crystal; case; theory; remark; log10 of the net rate per site in s⁻¹, ignoring competing reactions (150 °C); log10 of the net rate per site in s⁻¹, ignoring competing reactions (250 °C); log10 of the net rate per site in s⁻¹, ignoring competing reactions (350 °C); log10 of the net rate per site in s⁻¹, ignoring competing reactions (450 °C)
amorphous SiO2 with 4.1 OH per nm², carrying the product of O-H* + MoCp2H2 → O-MoH(C5H5)2* + H2; reaction MoH(C5H5)2* + H2 → MoH2(C5H5)2* + H* (with that H on an atom that held the fragment), 10 Pa gas pressure, 1.45 nm² cell; transition-state theory on HSE06-D3(BJ)//r²SCAN+rVV10; "not checked against measurements; a by-product's leaving isn't counted; a product has no bond to the surface, and might desorb; an approximate top, which may be no true saddle; one patch of a glass that a learned potential made; other bonds change too; the precursor's own reaction is doubtful; the product can fall back, so it assumes a further step that takes 1 s; the slab has a lower form"; -10.0; -7.7; -7.8; -8.2